Computed values

r2SCAN meta-GGA gives La2Cu2AlInGa4 (#25) (ε_biax = -1.5% in the (100) plane) a V/N of 19.5 Å³/atom.
DFT-LDA predicts that Ge2BiSb3Te8 (#6) has a calculated band gap E_g of 0.28 eV.
DFT-LDA gives CuInSn (#216) (uniaxially strained by +2% along [100]) an electronic density of states near the Fermi level (within about 0.2 eV) of 0.366 states/eV per atom and a mean Fermi speed of 11.75 10⁵ m/s.
PET-OMat-S (machine-learned potential) gives MoCr2C (#63) (+1.5% strain along [100], no Poisson relaxation) a strain energy E_s of 3.348 meV per atom and a uniaxial stress σ (positive in tension) of 6.657 GPa.
r2SCAN meta-GGA gives orthorhombic tridymite (silicon dioxide) (#20) (remark: doubtful) a reciprocal of the direction-averaged inverse hole effective mass of 2.613 m0.
SevenNet-0 (machine-learned potential) predicts that Mn2Fe2Co3 (#160) has an elastic tensor component C44 of 40.00 GPa, a ν_H of 0.387, a polycrystalline longitudinal sound velocity of 6.615 km/s, an aggregate shear-wave velocity V_S of 2.836 km/s and a Debye temperature (elastic) of 428.4 K.
r2SCAN meta-GGA predicts that germanium monoselenide (#194) ((10-10) plane strained biaxially by +2.4%, remaining dimensions unchanged) has an average nearest-neighbor distance of 2.858 Å, a minimum first-shell coordination distance d_min of Se of 2.858 Å and a largest Se–ligand distance in the first coordination shell of 2.896 Å.
MACE-MPA-0 (machine-learned potential) predicts that FeNi4Zn2Sn (P4/mmm) (remark: not the ground state; doubtful: it relaxed to a cell whose proportions differ from the given one's by over 8%) has a lowest q = 0 optical phonon frequency ν_opt (minus sign if imaginary) of 111.4 cm^-1.